Task: estimate the r2SCAN+U result for Cu2O10P2Pu [C2/m, monoclinic].
Answer: average volume per atom 13.1 Å³/atom

Q: What does r2SCAN meta-GGA give for Ni2PdZn3 [P4/mmm]?
A: The shear modulus G is 59.3 GPa, the elastic modulus (E) is 159 GPa, the Poisson ratio (ν) is 0.34, the density is 9.40 g/cc, the inverse volume compressibility is 167 GPa and the universal anisotropy index A^U is 3.3.

Q: What does r2SCAN+U shifted to the HSE06 gap give for hexagonal dirubidium hexafluoromanganate?
A: The long-wavelength limit of the optical refractive index n_∞ is 1.54, the electronic dielectric constant is 2.37, the refractive index at 589 nm is 1.56, the birefringence in the long-wavelength limit is 0.007, the Δn at 589 nm is 0.008 and the V-number is 46.
Measurements on it find a refractive index of 1.5 (hexagonal, K2MnF6 type, approximate, mean of weakly birefringent crystal).

Q: What does r2SCAN meta-GGA give for CdCo2Se4 [Fd-3m]?
A: The electron band mass is 0.52 m0.

Task: estimate the r2SCAN meta-GGA result for CeSi5 [Immm, orthorhombic].
Answer: reflectivity (450 nm) 57 %, reflectivity (550 nm) 62 %, reflectivity (633 nm) 64 % and reflectivity (650 nm) 65 %

Q: What does r2SCAN+rVV10 give for titanium trisulphide [Cmcm, orthorhombic] (remark: elastically unstable)?
A: The density is 3.17 g/cc.
When TiS3 (P21/m) is measured, the density is 3.22 g/cm³ (pycnometry).

Task: estimate the r2SCAN meta-GGA result for Ag2GeMg [P4/mmm, tetragonal].
Answer: reflectivity (450 nm) 68 %, reflectivity (550 nm) 65 %, reflectivity (633 nm) 62 % and reflectivity (650 nm) 62 %

Task: estimate the r2SCAN meta-GGA result for Al8Ni4Sr [I4/mmm, tetragonal].
Answer: average volume per atom 14.6 Å³/atom

Q: What does r2SCAN meta-GGA give for Ag8Sb5As3S16 [P1]?
A: The dE_g/dP is -58.7 meV/GPa, the computed hydrostatic deformation potential of the gap (dE_g/dlnV) is 2.36 eV, the computed direct band gap deformation potential ∂E_g,dir/∂ln V is 2.13 eV and the inverse volume compressibility is 40.1 GPa.

Task: estimate the r2SCAN meta-GGA result for MgNi2Sr2 [Immm, orthorhombic].
Answer: first-neighbor distance r(Ni–Ni) 2.38 Å, NN Mg–Ni separation 2.77 Å and NN Sr–Ni separation 3.11 Å

Q: What does r2SCAN meta-GGA give for Ag5Ba [F-43m, cubic]?
A: The DOS at E_F is 0.66 per eV per atom.

Task: estimate the r2SCAN+rVV10 result for Ag2Ca2S6U [C2/m, monoclinic].
Answer: valence-band separation E_v1 − E_v2 0.67 eV

Q: What does r2SCAN meta-GGA give for GeScSr [P4/nmm, tetragonal]?
A: The computed electronic band gap is 0.00 eV.

Q: What does HSE06 hybrid DFT give for T′-La2CuO4 [I4/mmm]?
A: The computed lowest direct bandgap is 2.63 eV.

Q: What does r2SCAN meta-GGA give for SrMgCu10 [Pmmm]?
A: The first-neighbor distance r(Cu–Cu) is 2.42 Å, the NN Mg–Cu separation is 2.69 Å and the NN Sr–Cu separation is 2.99 Å.

Task: estimate the r2SCAN meta-GGA result for RuS6V3 [P-1, triclinic].
Answer: average volume per atom 16.4 Å³/atom

Q: What does r2SCAN meta-GGA give for NiPt2Y [P4/mmm, tetragonal]?
A: The DOS at the Fermi level (SOC included) is 0.66 per eV per atom and the E_coh (SOC) is 5.52 eV per atom.

Q: What does r2SCAN+rVV10 give for Bi2LaZn [I4/mmm, tetragonal]?
A: The mean ε2 over 800–2500 nm (interband only, no Drude term) is 28.

Q: What does r2SCAN meta-GGA give for Ca3BiO6 [R-3]?
A: The d ln M/d ln V is 0.11 and the inverse volume compressibility is 97.0 GPa.

Task: estimate the r2SCAN+rVV10 result for CsBaTaSe4 [P21/m].
Answer: E_form -1.56 eV per atom

Q: What does r2SCAN meta-GGA give for NiPZr2 [Amm2, orthorhombic]?
A: The imaginary part of the dielectric constant due to interband transitions at 3 eV is 11 and the imaginary part of the dielectric constant due to interband transitions at 5 eV is 10.

Q: What does r2SCAN+rVV10 give for AuCs3Se2 [R-3c, rhombohedral]?
A: The 11 component of the elastic stiffness tensor in Voigt notation is 22.8 GPa, the 12 component of the elastic stiffness tensor in Voigt notation is 15.0 GPa, the 13 component of the elastic stiffness tensor in Voigt notation is 13.3 GPa, the 33 component of the elastic stiffness tensor in Voigt notation is 23.1 GPa, the 44 component of the elastic stiffness tensor in Voigt notation is 4.4 GPa and the 14 component of the elastic stiffness tensor in Voigt notation is 0.1 GPa.

Task: estimate the r2SCAN meta-GGA result for CTeTi3 [Cmcm, orthorhombic].
Answer: bandwidth of hyperbolic dispersion 0.00 eV and mean ε2 over 800–2500 nm (interband only, no Drude term) 40

Q: What does r2SCAN+rVV10 give for AsGe5Te4 [I4/mmm, tetragonal] (remark: metallic, and in good metals electrons carry most of the heat)?
A: The B/G is 2.12, the v_l is 3.52 km s⁻¹, the speed of sound (transverse waves) is 1.90 km s⁻¹, the average acoustic velocity is 2.12 km s⁻¹, the T_Debye is 216 K and the κ_L,min is 0.48 W m-1 K-1.